DFT results

When methoxo(methyl)bis(methylcyclopentadienyl)hafnium adsorbed on a full inhibitor layer of butanethiol (bound by BuSH → C4H9S* + ½ H2; 6.1 per nm²), less one molecule per cell, on clean (110) surface of tungsten (in-plane cell area 1.48 nm²) is calculated with transition-state theory on optB88-vdW//r2SCAN+rVV10 (remark: not checked against measurements; the reference layer relaxed to a lower form; with estimated vibrations), the Arrhenius activation energy of molecular desorption (250 °C) is 0.85 eV, the log10 of the rate constant of molecular desorption in s⁻¹ (150 °C) is 8.6, the log10 of the rate constant of molecular desorption in s⁻¹ (250 °C) is 10.5 and the log10 of the rate constant of molecular desorption in s⁻¹ (350 °C) is 11.8.
We ran optB88-vdW//r2SCAN+rVV10 on the reaction TiBr4 → TiBr3* + Br* at a full inhibitor layer of aniline (bound by aniline → C6H6N* + ½ H2; 1.9 per nm²), less one molecule per cell, on clean (0001) surface of ruthenium (in-plane cell area 1.57 nm²) (remark: not checked against measurements; from a constrained structure, not a true saddle) and found that its transition-state energy (relative to the separated reactants) is -3.45 eV and its shift of the transition-state energy by the inhibitor (inhibited less uninhibited surface, each at its best site) is 0.14 eV.
When the reaction Si-H* + Ru(tmm)(CO)3 → Si-Ru(CO)3(tmm·H)* (Ru(tmm)(CO)3 = tricarbonyl(trimethylenemethane)ruthenium) on H-passivated Si(110) with a single H bonded to every outermost Si atom (in-plane cell area 1.25 nm²) is calculated with HSE06-D3(BJ)//r2SCAN+rVV10 (remark: r2SCAN+rVV10 missed its lab check on barriers; from a constrained structure, not a true saddle), the activation barrier (from the adsorbed state) is 1.66 eV and the transition-state energy (relative to the separated reactants) is 1.22 eV.
We ran ωB97M-V//r2SCAN+rVV10 on the reaction O-H* + RuO4 → O-RuO3(OH)* on hydroxylated (-111) surface of monoclinic HfO2 with terminal and bridging OH coverages of 2.3 and 2.3 nm⁻², respectively (in-plane cell area 1.31 nm²) (remark: r2SCAN+rVV10 missed its lab check on barriers; a lower path may exist; its electronic state is in doubt; the reference surface relaxed to a lower form; the surface rearranged as it relaxed) and found that its transition-state energy (relative to the separated reactants) is 0.20 eV.
When the reaction O-H* + Ru(tmm)(CO)3 → O-Ru(CO)3(tmm·H)* (Ru(tmm)(CO)3 = tricarbonyl(trimethylenemethane)ruthenium) at a full inhibitor layer of butanethiol (bound by BuSH + OH* → C4H9S* + H2O; 4.1 per nm²), less one molecule per cell, on amorphous MoO3 surface bearing 4.1 OH groups per square nanometer, a model of the native oxide on Mo metal (in-plane cell area 1.46 nm²) is calculated with optB88-vdW//r2SCAN+rVV10 (remark: not checked against measurements; one patch of a glass that a learned potential made), the reaction energy (from the separated reactants to the adsorbed products) is -0.71 eV.
When the reaction Co(CO)3(NO) → O* + C3CoNO3* on clean TiN(100) (1.16 nm² slab cell, gas phase at 10 Pa) is calculated with transition-state theory on optB88-vdW//r2SCAN+rVV10 (remark: r2SCAN+rVV10 missed its lab check on sticking probabilities; its electronic state is in doubt; other bonds change too; the adsorbed molecule has a nearly broken bond), the log10 of the net rate per site in s⁻¹, ignoring competing reactions (150 °C) is 4.3, the log10 of the net rate per site in s⁻¹, ignoring competing reactions (250 °C) is 4.2, the log10 of the net rate per site in s⁻¹, ignoring competing reactions (350 °C) is 4.2 and the log10 of the net rate per site in s⁻¹, ignoring competing reactions (450 °C) is 4.2.
We ran transition-state theory on HSE06-D3(BJ)//r2SCAN+rVV10 on the reaction O-H* + HfCp(NMe2)3 → O-Hf(C5H5)(NMe2)2* + HNMe2 (HfCp(NMe2)3 = (cyclopentadienyl)tris(dimethylamido)hafnium) at a full inhibitor layer of (dimethylamino)dimethyl(octyl)silane (bound by SiMe2(nOct)(NMe2) + H* → SiC10H23* + C2H7N; 2.8 per nm²), less one molecule per cell, on a-SiO2 with an OH site density of 4.1 sites/nm² (1.45 nm² slab cell, gas phase at 10 Pa) (remark: not checked against measurements; an unconfirmed saddle; one patch of a glass that a learned potential made; the reference layer relaxed to a lower form; the slab has a lower form; with estimated vibrations) and found that its Arrhenius activation energy of the reaction from the adsorbed state (250 °C) is 1.13 eV, its log10 of the rate constant of the reaction from the adsorbed state in s⁻¹ (250 °C) is -1.6, its log10 of the reverse rate constant in s⁻¹ (250 °C) is 5.9 and its log10 of the reaction probability per collision (250 °C) is -13.2.
We ran transition-state theory on r2SCAN+rVV10 on the reaction O-[C6H12BO2]* + MoO2Cl2 → O-MoO2Cl* + [C6H12BO2]Cl at a full inhibitor layer of pinacolborane (bound by HBpin + H* → BC6H12O2* + H2; 2.7 per nm²) on a-Al2O3 with an OH site density of 7.2 sites/nm² (1.11 nm² slab cell, gas phase at 10 Pa) (remark: not checked against measurements; an unconfirmed saddle; one patch of a glass that a learned potential made; the slab has a lower form; with estimated vibrations) and found that its log10 of the net rate per site in s⁻¹, ignoring competing reactions (250 °C) is -4.0, its log10 of the net rate per site in s⁻¹, ignoring competing reactions (400 °C) is -3.3 and its log10 of the net rate per site in s⁻¹, ignoring competing reactions (550 °C) is -2.9.
We ran transition-state theory on optB88-vdW//r2SCAN+rVV10 on the reaction MoOCl4 → MoOCl3* + Cl* (opening one of the surface's Si-Ge bonds) on hydrogen-passivated Si0.5Ge0.5(100)-(2×1) surface with a single H on every dimer atom (1.22 nm² slab cell, gas phase at 10 Pa) (remark: r2SCAN+rVV10 missed its lab check on sticking probabilities; a lower path may exist; a spin crossing wasn't calculated; a structure isn't fully relaxed; an electron probably moves on adsorption; its electronic state is in doubt; one random arrangement of the alloy; other bonds change too; the product can fall back, so it assumes a further step that takes 1 s; with estimated vibrations) and found that its log10 of the net rate per site in s⁻¹, ignoring competing reactions (150 °C) is -3.9, its log10 of the net rate per site in s⁻¹, ignoring competing reactions (250 °C) is -5.8, its log10 of the net rate per site in s⁻¹, ignoring competing reactions (350 °C) is -7.1 and its log10 of the net rate per site in s⁻¹, ignoring competing reactions (450 °C) is -8.0.
We ran rev-vdW-DF2//r2SCAN+rVV10 on the reaction Hf(NMe2)4 → Hf(NMe2)3* + NMe2* (Hf(NMe2)4 = tetrakis(dimethylamido)hafnium) at a full inhibitor layer of butanethiol (bound by BuSH → C4H9S* + ½ H2; 6.5 per nm²) on clean NiAl(110) (in-plane cell area 0.92 nm²) (remark: not checked against measurements; a product has no bond to the surface, and might desorb; a surface atom is drawn up, over an unknown barrier; includes a rearrangement of the surface) and found that its reaction energy (from the separated reactants to the adsorbed products) is 1.16 eV.
We ran r2SCAN+rVV10 on the reaction MoOCl3* + H2 → MoHOCl2* + HCl on amorphous Ta2O5 with 4.7 OH per nm², carrying the product of O-H* + MoOCl4 → O-MoOCl3* + HCl (1.27 nm² cell) (remark: not checked against measurements; a lower path may exist; one patch of a glass that a learned potential made; the precursor's own reaction is doubtful; the slab has a lower form) and found that its activation barrier (from the adsorbed state) is 0.99 eV and its transition-state energy (relative to the separated reactants) is 0.91 eV.
When HfCl4 adsorbed on a full inhibitor layer of acetic acid (bound by AcOH → C2H3O2* + ½ H2; 6.7 per nm²) on clean (111) surface of copper (1.48 nm² slab cell, gas phase at 10 Pa) is calculated with transition-state theory on rev-vdW-DF2//r2SCAN+rVV10 (remark: not checked against measurements; the inhibitors move aside, over an unknown barrier; with estimated vibrations), the log10 of the equilibrium fractional coverage by the intact molecule, ignoring reactions (250 °C) is -6.0.
When H2 adsorbed on hydroxylated monoclinic ZrO2(-111), with 4.5 bridging OH per nm², carrying the product of O-H* + Mo(NMe2)4 → O-Mo(NMe2)3* + HNMe2 (1.33 nm² slab cell, gas phase at 10 Pa) is calculated with transition-state theory on r2SCAN+rVV10 (remark: not checked against measurements; a bond of the adsorbed molecule is much longer than in the gas; includes a rearrangement of the surface; the precursor's own reaction is doubtful), the log10 of the equilibrium fractional coverage by the intact molecule, ignoring reactions (250 °C) is -9.4.
When the reaction N-H* + Ru(EtCp)2 → N-Ru(EtCp)* + EtCpH (Ru(EtCp)2 = bis(ethylcyclopentadienyl)ruthenium) on θ-TaN(0001) slab with a complete layer of NH sitting where the next N atoms would be (in-plane cell area 0.89 nm²) is calculated with r2SCAN+rVV10 (remark: this method missed its lab check on barriers; a structure isn't fully relaxed; crowded by its periodic images), the activation barrier (from the adsorbed state) is 3.48 eV and the transition-state energy (relative to the separated reactants) is 2.43 eV.
We ran transition-state theory on optB88-vdW//r2SCAN+rVV10 on HfCl4 adsorbed on a full inhibitor layer of 3-hexyne (bound by hexyne + H* → C6H11*; 2.8 per nm²) on native copper oxide modeled as Cu2O(100) with 5.6 bridging OH nm⁻² (in-plane cell area 1.43 nm²) (remark: not checked against measurements; it binds more strongly between the inhibitors; with estimated vibrations) and found that its Arrhenius activation energy of molecular desorption (250 °C) is 1.08 eV, its log10 of the rate constant of molecular desorption in s⁻¹ (150 °C) is 5.3, its log10 of the rate constant of molecular desorption in s⁻¹ (250 °C) is 7.8 and its log10 of the rate constant of molecular desorption in s⁻¹ (350 °C) is 9.4.
We ran r2SCAN+rVV10 on the reaction N-[C6H12BO2]* + HfCl4 → N-HfCl3* + [C6H12BO2]Cl at a full inhibitor layer of pinacolborane (bound by HBpin + H* → BC6H12O2* + H2; 1.7 per nm²), less one molecule per cell, on amorphous Si3N4 surface with 4.3 NH2 nm⁻² and 4.3 NH nm⁻² (in-plane cell area 1.16 nm²) (remark: one patch of a glass that a learned potential made; the slab has a lower form) and found that its Bader charge of the reacting N atom at the transition state is -2.13 e, its Bader charge of the reacting B atom at the transition state is 2.28 e, its Bader charge of the reacting Hf atom at the transition state is 2.51 e and its Bader charge of the reacting Cl atom at the transition state is -0.75 e.